First-principles data

Compound, Space group, experiment, Theory, Position of the strongest Raman peak [cm-1], Area fraction of the most intense Raman line in per cent, Scattering efficiency per unit path length and solid angle of the strongest Raman peak [×10⁻⁹ per cm per sr], Raman scattering efficiency integrated over the whole spectrum [×10⁻⁹ per cm per sr], Average high-frequency dielectric constant ε_∞
Mg2ZrSnO6, R3, -, r2SCAN, 452, 17, 41, 240, 3.84
Al5As2PSe3, Pmm2, -, r2SCAN, 105, 40, 830, 2100, 6.54
Bi14O16(SeO4)5, C2, -, r2SCAN, 818, 9, 210, 2200, 4.87
SrC2O2N2, #161, -, r2SCAN, 134, 27, 62, 240, 3.01
BaGa4Se7, #7, -, r²SCAN+rVV10 and r²SCAN, 181, 27, 1800, 6700, 6.36
InNb3(PO4)6, #146, -, r2SCAN, 1285, 18, 150, 870, 3.25
Na2ZnSi2O6, #43, -, r2SCAN, 404, 18, 15, 83, 2.50
HgGeS, #156, -, r²SCAN+rVV10 and r²SCAN, 51, 53, 15000, 28000, 11.08
Ca7H12Cl2, #174, -, r2SCAN, 746, 17, 34, 200, 3.93
ZnSe, #160, ZnSe (F-43m): electronic permittivity 5.75 (286 K), r2SCAN, 202, 26, 6.2, 24, 6.37
MgBeSi2P4, #82, -, r2SCAN, 311, 28, 950, 3400, 8.33
MgSc2HfO6, #146, -, r2SCAN, 566, 16, 56, 340, 4.07